We ran rVV10 on a freestanding sheet of Cu₂HfSe₃ (P2₁/m) (thickness of 2 layers) and found that its hole effective mass mh* harmonically averaged over directions is 0.558 m_0.

When SrOsO₃ (C2/m) is calculated with DFT-LDA (remark: doubtful: it includes the strain energy of another functional's geometry), the E_f is -2.22 eV per atom.

Measurements on ZrO2 (phase not stated) find an electron affinity of 2.5 eV. When a ferroelectric orthorhombic zirconium oxide(110) slab (7.3 Å thick film) is calculated with HSEsol, the conduction band minimum below the vacuum level is 1.61 eV.

When an Al_Ga× center (next to 4 N) in Ga₂Al₄N₅As (Cm) (periodic cell with 24 atoms) is calculated with DFT-LDA, the DOS near EF (about ±0.4 eV) is 0.042 states/eV per atom.

When the (010) surface of PdNi2Ge2 (Pm) (12.9 Å film) is calculated with vdW-DF3-opt2, the DOS near EF (about ±0.2 eV) is 0.500 states/eV per atom.

When a Tl_Al center in Ti₄Al (C2/c) (1-in-6 replacement) is calculated with HISS (remark: doubtful: the average over energy may be far from the value at the Fermi level itself, and can even change the other way), the DOS near EF (about ±0.4 eV) is 0.685 states/eV per atom.

Experiment gives Ag2GeTe3 (phase not stated) a band gap of 0.25 eV (thermal gap, transport). When Ag₂GeTe₃ (Imm2) is calculated with DFT (PBEsol), the computed E_gap is 0.00 eV.

When Ca2MnBiO6 (C2/m) is calculated with r2SCAN meta-GGA (remark: not the ground state), the E_f is -2.23 eV per atom.